First-principles data

crystal	symmetry	case	theory	remark	result
MnTa4(110)	I4/m	t_film = 15.3 Å	PBEsol	-	surface energy 2.9 J/m2
Ti4InSbN2	P-6m2	neutral N interstitial, 32-atom cell, from the pure elements	HSE06	doubtful: it includes the strain energy of another functional's geometry	E_form 0.1 eV
Pd2AgSn4	R-3m	As substituting for Sn (10-fold site), 1 in 16	r2SCAN+SOC	-	density of states within about 0.4 eV of the Fermi energy 0.367 states/eV per atom
CsAlSe2	C2/c	(001) surface, 16.6 Å film	WC	-	ionization energy 5.0 eV